DFT results

With r2SCAN+rVV10 with HSE06 band edges, we obtain for a Li2S (111)/ThO2 (111) stack a band offset VBM(Li2S) − VBM(ThO2) of 1.11 eV and a band offset CBM(Li2S) − CBM(ThO2) of -0.595 eV. Calculations on a MgGeP2 (001)/BaZrO3 (100) stack with r2SCAN+rVV10 with HSE06 band edges yield a band offset VBM(MgGeP2) − VBM(BaZrO3) of 2.94 eV and a band offset CBM(MgGeP2) − CBM(BaZrO3) of 0.350 eV. Calculations on I4/mcm Ba3SiO5(112) on F-43m SiC(110) with r2SCAN+rVV10 with HSE06 band edges yield a band offset VBM(Ba3SiO5) − VBM(SiC) of -0.0598 eV and a band offset CBM(Ba3SiO5) − CBM(SiC) of 2.66 eV. Calculations on Fd-3m ZnFe2O4(100) on Fd-3m Si(100) with r2SCAN+rVV10 with HSE06 band edges yield a band offset VBM(ZnFe2O4) − VBM(Si) of -1.67 eV and a band offset CBM(ZnFe2O4) − CBM(Si) of 0.105 eV. Calculations on a PbTe (100)/Rb3AuO (110) stack with r2SCAN+rVV10 with HSE06 band edges yield a band offset VBM(PbTe) − VBM(Rb3AuO) of -0.752 eV and a band offset CBM(PbTe) − CBM(Rb3AuO) of -1.34 eV. With r2SCAN+rVV10 with HSE06 band edges, we obtain for a hexagonal CdS (10-10)/ZrSiO4 (100) stack a band offset VBM(CdS) − VBM(ZrSiO4) of 3.06 eV and a band offset CBM(CdS) − CBM(ZrSiO4) of -1.23 eV. Calculations on a Ba4Sb2O (001)/Cu2ZnSnS4 (100) stack with r2SCAN+rVV10 with HSE06 band edges yield a band offset VBM(Ba4Sb2O) − VBM(Cu2ZnSnS4) of 0.357 eV and a band offset CBM(Ba4Sb2O) − CBM(Cu2ZnSnS4) of -0.0169 eV. Calculations on a Bi2Se3 (0001)/In2Si2O7 (010) stack with r2SCAN+rVV10 with HSE06 band edges yield a band offset VBM(Bi2Se3) − VBM(In2Si2O7) of 1.15 eV and a band offset CBM(Bi2Se3) − CBM(In2Si2O7) of -3.41 eV. Calculations on an Ag2SeO4 (001)/rhombohedral InSe (0001) stack with r2SCAN+rVV10 with HSE06 band edges yield a band offset VBM(Ag2SeO4) − VBM(InSe) of -0.651 eV and a band offset CBM(Ag2SeO4) − CBM(InSe) of 0.260 eV. Calculations on an Al6Ge5 (10-11)/AgCoO2 (0001) stack with r2SCAN+rVV10 with HSE06 band edges yield a band offset VBM(Al6Ge5) − VBM(AgCoO2) of 1.90 eV and a band offset CBM(Al6Ge5) − CBM(AgCoO2) of -0.0845 eV. With r2SCAN+rVV10 with HSE06 band edges, we obtain for a La2SiO5 (100)/SrO (100) stack a band offset VBM(La2SiO5) − VBM(SrO) of -1.23 eV and a band offset CBM(La2SiO5) − CBM(SrO) of 0.234 eV. Calculations on a NiO (100)/Ba2PbO4 (001) stack with r2SCAN+rVV10 with HSE06 band edges yield a band offset VBM(NiO) − VBM(Ba2PbO4) of 0.576 eV and a band offset CBM(NiO) − CBM(Ba2PbO4) of 2.79 eV.